Calculated properties

* bare TiN(100), reaction C2H5O* → C2H5* + O* at a full inhibitor layer of ethanol (bound by EtOH → C2H5O* + ½ H2; 6.7 per nm²), 1.78 nm² cell: rev-vdW-DF2//r2SCAN+rVV10 (remark: r2SCAN+rVV10 missed its lab check on layers' densities and losses) activation barrier 2.00 eV
* α-cristobalite SiO2(101) slab terminated with NH2 at 4.9 groups/nm², reaction N-H* + MoOCl4 → N-MoOCl3* + HCl, surface cell area 1.63 nm²: r2SCAN+rVV10 (remark: not checked against measurements; the adsorbed by-product has given its proton to another atom; the slab has a lower form; the surface is metastable, as it has a lower form) reaction energy (from the separated reactants to the adsorbed products) -1.34 eV, desorption energy of the gaseous product 0.98 eV
* bare W(110), HfCl4 adsorbed on a full inhibitor layer of (3-aminopropyl)triethoxysilane (bound by APTES → SiC7H18NO2* + C2H5O*; 1.3 per nm²), less one molecule per cell,, 1.48 nm² cell: transition-state theory on rev-vdW-DF2//r2SCAN+rVV10 (remark: not checked against measurements; with estimated vibrations) Arrhenius activation energy of molecular desorption (250 °C) 2.88 eV, log10 of the rate constant of molecular desorption in s⁻¹ (150 °C) -16.0, log10 of the rate constant of molecular desorption in s⁻¹ (250 °C) -9.4, log10 of the rate constant of molecular desorption in s⁻¹ (350 °C) -5.0
* AlN(0001) with θ(NH2) = 0.75 and θ(NH3) = 0.25 on top-layer Al, holding the chemisorbed fragment from N-H* + MoOCl4 → N-MoOCl3* + HCl, reaction MoOCl3* + H2 → MoHOCl2* + HCl, surface cell area 1.00 nm², p = 10 Pa: transition-state theory on optB88-vdW//r2SCAN+rVV10 (remark: not checked against measurements; the polar slab has an unscreened field; the precursor's own reaction is doubtful) log10 of the net rate per site in s⁻¹, ignoring competing reactions (150 °C) -7.3, log10 of the net rate per site in s⁻¹, ignoring competing reactions (250 °C) -5.4, log10 of the net rate per site in s⁻¹, ignoring competing reactions (350 °C) -4.0, log10 of the net rate per site in s⁻¹, ignoring competing reactions (450 °C) -3.0
* amorphous HfO2 with 6.7 OH per nm², reaction Ru(acac)3 → Ru(acac)2* + acac* (Ru(acac)3 = tris(acetylacetonato)ruthenium), 2.39 nm² cell, gas at 10 Pa: transition-state theory on rev-vdW-DF2//r2SCAN+rVV10 (remark: this method missed its lab check on sticking probabilities; a higher saddle may lie on the way; a lower path may exist; one patch of a glass that a learned potential made; the product can fall back, so it assumes a further step that takes 1 s; the saddle covers only part of the step; with estimated vibrations) log10 of the net rate per site in s⁻¹, ignoring competing reactions (150 °C) -13.6, log10 of the net rate per site in s⁻¹, ignoring competing reactions (250 °C) -13.6, log10 of the net rate per site in s⁻¹, ignoring competing reactions (350 °C) -14.2, log10 of the net rate per site in s⁻¹, ignoring competing reactions (450 °C) -14.6
* bare Cu(111) slab, reaction [C4H10O3Si]* + Ru(tmm)(CO)3 → [C4H10O3Si]Ru(tmm)(CO)2* + CO (Ru(tmm)(CO)3 = tricarbonyl(trimethylenemethane)ruthenium) at a full inhibitor layer of butyltrihydroxysilane (bound by Si(nBu)(OH)3 → SiC4H11O3* + ½ H2; 5.4 per nm²), less one molecule per cell,, surface cell area 1.48 nm², p = 10 Pa: transition-state theory on rev-vdW-DF2//r2SCAN+rVV10 (remark: not checked against measurements; a lower path may exist; from a constrained structure, not a true saddle; the final products' energy is unknown; the reference layer relaxed to a lower form; with estimated vibrations) log10 of the net rate per site in s⁻¹, ignoring competing reactions (150 °C) -45.8, log10 of the net rate per site in s⁻¹, ignoring competing reactions (250 °C) -37.3, log10 of the net rate per site in s⁻¹, ignoring competing reactions (350 °C) -31.4
* Si(100)-(2×1), with one H on each dimer atom, carrying the product of Si-H* + MoO2Cl2 → Si-MoO2Cl* + HCl (with one of its O inserted into a bond of the surface), H2 adsorbed, 1.18 nm² cell: HSE06-D3(BJ)//r2SCAN+rVV10 (remark: not checked against measurements; a structure isn't fully relaxed; the precursor's own reaction is doubtful) molecular adsorption energy (negative if bound) -0.28 eV
* NiAl (110), bare, MoCl5 adsorbed on a full inhibitor layer of butanethiol (bound by BuSH → C4H9S* + ½ H2; 6.5 per nm²), surface cell area 0.92 nm²: optB88-vdW//r2SCAN+rVV10 (remark: not checked against measurements; the adsorbed precursor is ionized, so this holds only at about one per cell) molecular adsorption energy (negative if bound) -1.27 eV
* rutile SnO2(110), hydroxylated (terminal OH: 4.7 nm⁻², bridging OH: 4.7 nm⁻²), bis(ethylcyclopentadienyl)ruthenium adsorbed on a full inhibitor layer of (dimethylamino)trimethylsilane (bound by SiMe3(NMe2) + H* → SiC3H9* + C2H7N; 2.3 per nm²), less one molecule per cell,, surface cell area 1.29 nm²: rev-vdW-DF2//r2SCAN+rVV10 (remark: not checked against measurements; sensitive to the slab's thickness) molecular adsorption energy (negative if bound) -0.91 eV
* OH-terminated amorphous Al2O3 (7.2 OH nm⁻²), MoCl5 adsorbed on a full inhibitor layer of FC6H4NH2 (bound by FC6H4NH2 + OH* → C6H5NF* + H2O; 3.6 per nm²), less one molecule per cell,, surface cell area 1.11 nm², p = 10 Pa: transition-state theory on r2SCAN+rVV10 (remark: not checked against measurements; one patch of a glass that a learned potential made; the slab has a lower form; with estimated vibrations) log10 of the equilibrium fractional coverage by the intact molecule, ignoring reactions (400 °C) -3.9
* wurtzite CoO(0001) with 5.7 bridging OH per nm² (a model of cobalt's native oxide), reaction O-[C6H11]* + HfCl4 → O-HfCl3* + [C6H11]Cl at a full inhibitor layer of 3-hexyne (bound by hexyne + H* → C6H11*; 2.8 per nm²), 1.40 nm² cell: HSE06-D3(BJ)//r2SCAN+rVV10 (remark: not checked against measurements; from a constrained structure, not a true saddle) transition-state energy (relative to the separated reactants) 2.62 eV, activation barrier (from the adsorbed state) 3.06 eV
* bare Ru(0001), reaction Hf(NMe2)4 → C8H23HfN4* + H* (by C-H scission; Hf(NMe2)4 = tetrakis(dimethylamido)hafnium) at a full inhibitor layer of butylsilane (bound by SiH3(nBu) → SiC4H10* + H2; 6.3 per nm²), 1.57 nm² cell, gas at 10 Pa: transition-state theory on rev-vdW-DF2//r2SCAN+rVV10 (remark: not checked against measurements; a surface atom is drawn up, over an unknown barrier; from a constrained structure, not a true saddle; the final products' energy is unknown; the inhibitors move aside, over an unknown barrier; the reference layer relaxed to a lower form; with estimated vibrations) log10 of the net rate per site in s⁻¹, ignoring competing reactions (150 °C) -87.5, log10 of the net rate per site in s⁻¹, ignoring competing reactions (250 °C) -72.1, log10 of the net rate per site in s⁻¹, ignoring competing reactions (350 °C) -61.6
* bare Co(0001) slab, dicarbonyl(cyclopentadienyl)(ethyl)ruthenium adsorbed, surface cell area 0.84 nm²: r2SCAN+rVV10 shortest distance from the molecule's C to the surface's Co 1.84 Å, shortest distance from the molecule's Ru to the surface's Co 2.67 Å, shortest distance from the molecule's O to the surface's Co 2.10 Å, elongation of the molecule's most stretched C-O bond on adsorption 9 %, net Bader charge of the adsorbed molecule -1.07 e
* hydroxylated monoclinic ZrO2 (-111) surface with a bridging OH density of 4.5 nm⁻², (2,4-dimethylpentadienyl)(ethylcyclopentadienyl)ruthenium adsorbed, surface cell area 1.33 nm²: transition-state theory on HSE06-D3(BJ)//r2SCAN+rVV10 (remark: not checked against measurements) Arrhenius activation energy of molecular desorption (250 °C) 1.14 eV, log10 of the rate constant of molecular desorption in s⁻¹ (150 °C) 4.6, log10 of the rate constant of molecular desorption in s⁻¹ (250 °C) 7.2, log10 of the rate constant of molecular desorption in s⁻¹ (350 °C) 8.9, log10 of the rate constant of molecular desorption in s⁻¹ (450 °C) 10.2
* Mo(110)-(2×1)-O (0.5 ML, threefold hollow sites), reaction [C4H9S]* + MoCl5 → Cl* + [C4H9S]MoCl4 at a full inhibitor layer of butanethiol (bound by BuSH → C4H9S* + ½ H2; 5.0 per nm²), surface cell area 1.82 nm²: r2SCAN+rVV10 (remark: not checked against measurements; an unconfirmed saddle) transition-state energy (relative to the separated reactants) -0.35 eV
* uncovered cubic TaN(100) in a distorted form, reaction Si(nPr)(OMe)3 → C6H15O3Si* + H* (by C-H scission, with the H going to the surface's N; Si(nPr)(OMe)3 = trimethoxy(propyl)silane), surface cell area 1.54 nm²: r2SCAN+rVV10 (remark: a structure isn't fully relaxed; the ideal slab's distortion is peculiar to this cell) H-N distance at the transition state (a bond that the reaction forms) 1.28 Å, C-H distance at the transition state (a bond that the reaction breaks) 1.51 Å, lower bound on the transition state's imaginary frequency 1305 cm-1